DFT-r2SCAN predicts that V6RuCo (Pm-3, #200) (under uniaxial strain of +1% in the [001] direction) has a calculated band gap of 0.00 eV.
PBEsol+D3(BJ) gives Al3NO7 (R3m) (remark: doubtful) a hole mass (harmonic mean over directions) of 3.522 m_e.
DFT-HSE06 predicts that Ag3TlZrS4 (P-43m, #215) ((001) plane strained biaxially by -1%) has a density of 4.996 g/cm³, a mean distance to the nearest neighbour of 2.551 Å, a shortest distance from Ag to its first shell of neighbours of 2.628 Å, a longest distance from Ag to its first shell of neighbours of 2.644 Å and a strain normal to the (001) plane of 0.806 %.
mBEEF predicts that SrBiFeNbO6 (R3, #146) ((0001) plane strained biaxially by -0.75%) has a largest spin moment on one atom of 3.645 μB, an energy relative to the unstrained cell of 1.447 meV/atom and a mean in-plane stress, positive in tension of -1.796 GPa.